{"compound": "Rh(CH3C(O)CHC(CH2)O)(C2H4)2* → Rh(C2H4)2* + CH3C(O)CHC(CH2)O* on Rh(100)", "method": "r2SCAN+rVV10//rev-vdW-DF2", "remark": "the same calculation in rev-vdW-DF2 missed its lab check; the barrier may be too low, as DFT didn't follow the whole path; the saddle is mainly another motion than the bond's breaking", "activation energy (E_a) relative to the adsorbed reactant state [eV]": 0.51}
{"compound": "SiCl2N(CH3)2* → N(CH3)2* + SiCl2* step on the ScSi(010) slab with Sc and Si in its terminating layer (bulk axis order c < a < b)", "method": "RPBE//rev-vdW-DF2", "remark": "further bonds break past the saddle", "activation energy (E_a) relative to the adsorbed reactant state [eV]": 0.86}
{"compound": "HI* → H* + I* on Si-terminated tetragonal WSi2(112) with 14.5 preadsorbed O atoms per nm²", "system": "in-plane cell area 1.24 nm²", "method": "rev-vdW-DF2", "remark": "this method missed its lab check on clean surfaces' barriers; the surface itself rearranges; the layer has a lower arrangement that the search missed; the barrier may be too high, as the path starts above the reactants' lowest state; the layer rearranges into a higher form than its reference, and a lower one may exist; may include a further rebuilding of the surface", "activation energy (E_a) relative to the adsorbed reactant state [eV]": 1.96}
{"compound": "the reaction Ru(dmbd)(CO)3* → Ru(dmbd)(CO)2* + CO* on Ru(10-15) precovered with 1.2 dmbd per nm²", "system": "1.69 nm² cell, dmbd: 2,3-dimethylbutadiene", "method": "RPBE//rev-vdW-DF2", "remark": "an adsorbed state may be short-lived; only an estimate, as no saddle converged; the top lies below the separated reactants or products", "activation energy (E_a) relative to the adsorbed reactant state [eV]": -0.27}
{"compound": "the reaction MoOCl4* → MoOCl3* + Cl* on Si-terminated tetragonal MoSi2(112) precovered with 6.5 CH3 per nm²", "system": "1.24 nm² cell", "method": "rev-vdW-DF2", "remark": "this method missed its lab check on clean surfaces' barriers; the surface itself rearranges; the layer rearranges into a higher form than its reference, and a lower one may exist; an adsorbed state may be short-lived; the layer has a lower arrangement that the search missed; the barrier may be too high, as the path starts above the reactants' lowest state; may include a further rebuilding of the surface", "activation energy (E_a) relative to the adsorbed reactant state [eV]": 0.60}
{"compound": "HCHO* → CH2* + O* on Mo(110) precovered with 1.8 CH2CHCHCH2/nm²", "system": "in-plane cell area 1.12 nm²", "method": "r2SCAN+rVV10//rev-vdW-DF2", "remark": "the same calculation in rev-vdW-DF2 missed its lab check on clean surfaces' barriers; the layer has a lower arrangement that the search missed", "activation energy (E_a) relative to the adsorbed reactant state [eV]": 0.50, "reverse activation energy relative to the separately adsorbed products [eV]": 2.28, "transition-state destabilization relative to the clean surface, both energies referenced to the gas (positive = less stable) [eV]": -0.01}
{"compound": "elementary step *Si3H8 → *SiH3SiHSiH3 + *H on Si-terminated C54-TiSi2(111) in the presence of 3.7 preadsorbed N(CH3)2 per nm²", "system": "in-plane cell area 1.36 nm²", "method": "rev-vdW-DF2", "remark": "this method missed its lab check on clean surfaces' barriers; an adsorbed state may be short-lived; it may split as it lands; the layer rearranges into a higher form than its reference, and a lower one may exist", "activation energy (E_a) relative to the adsorbed reactant state [eV]": 0.58}
{"compound": "loss of one H atom from adsorbed CHCHCHCHCHC to the Al/Ru-terminated RuAl(110) surface, leaving CHCCHCHCHC* and H*", "method": "RPBE//rev-vdW-DF2", "activation energy (E_a) relative to the adsorbed reactant state [eV]": 0.52}
{"compound": "the reaction (CH3)2NNH2* → N(CH3)2* + NH2* on Ir(111) precovered with 1.9 (EtCp) per nm²", "system": "1.61 nm² cell", "method": "RPBE//rev-vdW-DF2", "activation energy (E_a) relative to the adsorbed reactant state [eV]": 0.37}
{"compound": "CC(O)CC(CF3)O* → CCCC(CF3)O* + O* on Al/Cu-terminated θ-CuAl2(101)", "method": "optB88-vdW//rev-vdW-DF2", "remark": "the same calculation in rev-vdW-DF2 missed its lab check; the surface itself rearranges", "activation energy (E_a) relative to the adsorbed reactant state [eV]": 0.96}
{"compound": "the reaction SiH3Cl* → SiH3* + Cl* on Si-terminated Mo3Si(110) precovered with 3.7 PF3 per nm²", "system": "1.35 nm² cell", "method": "r2SCAN+rVV10//rev-vdW-DF2", "remark": "the same calculation in rev-vdW-DF2 missed its lab check on clean surfaces' barriers; the layer rearranges into a higher form than its reference, and a lower one may exist", "activation energy (E_a) relative to the adsorbed reactant state [eV]": 0.40, "reverse activation energy relative to the separately adsorbed products [eV]": 0.39, "apparent activation energy relative to the gas-phase reactant [eV]": -0.64, "transition-state destabilization relative to the clean surface, both energies referenced to the gas (positive = less stable) [eV]": 0.82}
{"compound": "RuF5* → RuF4* + F* step on CsCl-type RuSi(110) with Ru/Si termination and a N(CH3)2 precoverage of 3.1 nm⁻²", "system": "in-plane cell area 0.97 nm²", "method": "optB88-vdW//rev-vdW-DF2", "remark": "the same calculation in rev-vdW-DF2 missed its lab check on clean surfaces' barriers; an adsorbed state may be short-lived; the saddle has no imaginary mode on a rigid slab", "activation energy (E_a) relative to the adsorbed reactant state [eV]": 0.21}
{"compound": "reaction CH3CHCH2* → CH2CHCH2* + H* on Si-terminated IrSi(011) (axes b < a < c) precovered with 5.1 Cl per nm²", "system": "in-plane cell area 1.57 nm²", "method": "optB88-vdW//rev-vdW-DF2", "remark": "the same calculation in rev-vdW-DF2 missed its lab check on clean surfaces' barriers; the layer rearranges into a higher form than its reference, and a lower one may exist", "activation energy (E_a) relative to the adsorbed reactant state [eV]": 0.48, "reverse activation energy relative to the separately adsorbed products [eV]": 0.50, "transition-state destabilization relative to the clean surface, both energies referenced to the gas (positive = less stable) [eV]": 0.41}
{"compound": "the reaction Rh(CH2CHCH2)(CO)2* → Rh(CH2CHCH2)(CO)* + CO* on Si-terminated MnP-type RhSi(011) (axes b < a < c) precovered with 3.8 CH2CHCH2 per nm²", "system": "1.58 nm² cell", "method": "r2SCAN+rVV10//rev-vdW-DF2", "remark": "the same calculation in rev-vdW-DF2 missed its lab check on clean surfaces' barriers; the layer has a lower arrangement that the search missed; the layer rearranges into a higher form than its reference, and a lower one may exist", "activation energy (E_a) relative to the adsorbed reactant state [eV]": 0.44}
{"compound": "loss of one F atom from adsorbed Hf(NH2)F to the Hf/N-terminated HfN(100) surface, leaving Hf(NH2)* and F*", "method": "r2SCAN+rVV10//rev-vdW-DF2", "remark": "the same calculation in rev-vdW-DF2 missed its lab check", "activation energy (E_a) relative to the adsorbed reactant state [eV]": 1.71}
{"compound": "the reaction CHCNH* → CHCN* + H* on Co/Si-terminated CoSi2(110)", "method": "optB88-vdW//rev-vdW-DF2", "remark": "the same calculation in rev-vdW-DF2 missed its lab check", "activation energy (E_a) relative to the adsorbed reactant state [eV]": 1.00}